First-principles data

[rev-vdW-DF2] hexagonal tantalum disulfide (P6₃mc, No. 186): formation energy from the elements = -1.10 eV per atom; vs lab value: TaS2 (hexagonal): formation enthalpy = -354 kJ/mol (298 K)
[VASP (PBE+U)] Ag(100)|NiO|NiO|NiO at −0.7% strain: work function = 3.53 eV, E_ord = 62.2 meV, work per unit area to separate the interface into two free surfaces = 0.452 J m⁻²
[r2SCAN+U] orthorhombic LiCrGeO₄ (Pmc2₁, No. 26): formation energy from the elements = -2.20 eV per atom
[PBE] rhombohedral AcThN₂ (R-3m, No. 166): volume per atom = 19.0 Å3/atom
[r2SCAN] hexagonal LaPd₃Ga₂ (P6/mmm, No. 191): formation energy from the elements = -0.84 eV per atom
[r2SCAN+D4] AgXeI (P4/nmm): theoretical minimum direct band gap = 2.62 eV
[the study of a defect (r2SCAN, against HSE06's band edges)] tetragonal NaAlSe₂ (I4/mcm, No. 140), As replacing Se (As(Se)): defect formation enthalpy at mid-gap EF under the growth conditions most favourable to the defect = 1.07 eV
[our DFT code (r2SCAN)] zinc-doped GaSb with a dopant concentration of 10^20.37 cm⁻³, annealed at 400 °C after growth at 700 °C, an anion share of 0.6 and a hydrogen partial pressure of 10^−1 bar: base-10 logarithm of the hole concentration per cm³ = 20.37, acceptor ionisation energy = 0.0106 eV, supersaturation of the dopant = -0.333 eV
[r2SCAN+rVV10] cubic RaHfS₃ (Pm-3m, No. 221): theoretical density = 6.64 g/cc, energy above the lowest-energy combination of other phases = -10 meV/atom, crystal binding energy relative to isolated atoms = 5.65 eV per atom
[HSE06+D3] monoclinic sodium hexachloropalladate(IV) (P2₁/c, No. 14): formation energy from the elements = -1.22 eV per atom
[r2SCAN] rhombohedral boron monosulfide: G = 38 GPa, elastic modulus = 88 GPa
[HSE06 with charged-cell correction] WS₂ with 10^20.35 tantalum dopant atoms per cubic centimetre, synthesized at 700 °C with the anion share set to 0.6: acceptor ionisation energy = 0.189 eV
[r2SCAN] ZnAl3 (Pm-3m): theoretical density = 3.87 g/cc, energy above the lowest-energy combination of other phases = 41 meV/atom, crystal binding energy relative to isolated atoms = 3.02 eV per atom, density of states at the Fermi level = 0.35 per eV per atom
[r2SCAN+rVV10] orthorhombic Be₉Te₆Se₂Br₂ (Pmm2, No. 25): formation energy from the elements = -0.63 eV per atom
[r2SCAN+rVV10] orthorhombic platinum digermanide (Pnnm, No. 58): theoretical density = 10.76 g/cc, energy above the lowest-energy combination of other phases = 10 meV/atom, crystal binding energy relative to isolated atoms = 5.08 eV per atom, density of states at the Fermi level = 0.33 per eV per atom
[r2SCAN] tetragonal ThIr₂Si₂ (P4/nmm, No. 129): formation energy from the elements = -1.16 eV per atom
[r2SCAN] cubic LiSrF₃ (Pm-3m, No. 221): volume per atom = 11.1 Å3/atom
[VASP (PBEsol)] Si- and O-doped GaSb (N_Si = 10^16.5 cm⁻³, N_O = 10^17.5 cm⁻³, T_growth = 700 °C, anion share = 0.5) (remark: in holes, at the solubility limit): doping limit in cm⁻³ (log10) = 19.55
[VASP (PBEsol with hybrid band edges)] Ge, doped with 10^19.84 cm⁻³ Ga and 10^20.7 cm⁻³ Sn, grown at 820 °C (remark: in holes, at the solubility limit): doping limit in cm⁻³ (log10) = 20.61
[r2SCAN] Ba2CaTeO6 (Fm-3m): volume per atom = 14.9 Å3/atom
[r2SCAN+rVV10] NiSe2 (P2/m): net magnetization = 0.00 Bohr magnetons per atom
[HSE06, with the vacuum from r2SCAN+rVV10] double perovskite LiBa2ReO6 (Fm-3m), (111) surface: ionisation potential at the HSE06 level = 5.52 eV, electron affinity (EA) from the HSE06 hybrid functional = 2.28 eV
[our DFT code (PBEsol)] Si: silicon with 1 B, 1 N and 2 H added, and 1 Si removed, structure dc87a0: energy relative to the starting structure = -3.25 eV
[VASP (PBEsol with hybrid band edges)] Be-doped (10^19 cm⁻³) GaAs alloyed with 35% AlAs and grown at 875 °C with an anion share of 0.3: base-10 logarithm of the hole concentration per cm³ = 18.99, log10(compensating charge concentration [cm^-3]) = 16.83, supersaturation of the dopant = -0.164 eV
[optB86b-vdW] InSnF3 (R-3): theoretical density = 4.43 g/cc, energy above the lowest-energy combination of other phases = 75 meV/atom
[r2SCAN] orthorhombic CaZn₂ (Imma, No. 74): net magnetization = 0.00 Bohr magnetons per atom
[our DFT code (r2SCAN)] GeSi grown at 900 °C with 50% Si and B doping of 10^19.5 cm⁻³: base-10 logarithm of the hole concentration per cm³ = 19.50, acceptor ionisation energy = 0.0172 eV, supersaturation of the dopant = 0.0751 eV
[PBE] HO–Si(O)–O–Si–CH3 dimers at +0.5% strain: strain plus steric repulsion energy = 0.54 eV per dimer
[PBE] tetragonal CaHf₂Ge₂H (P-4m2, No. 115): theoretical Eg = 0.00 eV
[r2SCAN+rVV10] orthorhombic iron oxyfluoride (Pmmn, No. 59): volume per atom = 10.9 Å3/atom
[PBEsol] cubic Ag₂ZnBr₄ (Fd-3m, No. 227): formation energy from the elements = -0.50 eV per atom
[r2SCAN] Ca2BiI (Fd-3m): formation energy from the elements = -1.36 eV per atom